Simulation summary

rhombohedral Al4Zr2C5 in R-3m, #166, Sn_Al defect (site 2 of 2), 25% Sn; PBEsol; density of states within about 0.4 eV of the Fermi level 0.108 states/eV per atom
tetragonal HfZr2N3 in I4/mmm, #139, neutral V_N defect (next to 1 Hf and 5 Zr), 30-atom cell; r2SCAN; density of states within about 0.4 eV of the Fermi level 0.318 states/eV per atom
rhombohedral ordered Hf0.4Zr0.6N in R-3m, #166, O_N defect (site 3 of 3), 20% O; optB88-vdW; density of states within about 0.4 eV of the Fermi level 0.345 states/eV per atom
orthorhombic TaTiZnSi in Fmmm, #69; AM05; density of states within about 0.4 eV of the Fermi level 0.548 states/eV per atom
tetragonal SrPd2Ge2 in I4/mmm, #139, Pt_Pd defect, 1 in 10; r2SCAN; density of states within about 0.4 eV of the Fermi level 0.509 states/eV per atom
monoclinic Ti3IrSi4 in Pm, #6, Ge_Si defect (site 1 of 4), 1 in 16; PBEsol; density of states within about 0.4 eV of the Fermi level 0.563 states/eV per atom
HfZrTi2N4 in Cmmm, W substituting for Hf, 1 in 4; PBE; density of states within about 0.4 eV of the Fermi level 0.434 states/eV per atom
cubic Au (gold) in Im-3m, #229, Ta_Au defect, 1 in 32; PBE; density of states within about 0.4 eV of the Fermi level 0.296 states/eV per atom